{"compound": "1T-HfSe2", "space_group": "P-3m1", "system": "carriers: holes", "method": "a model fitted to full electron-phonon transport (PBEsol, on bands fitted to HSE06's, with spin-orbit coupling)", "peak power factor with holes [μW/(cm K²)]": 8}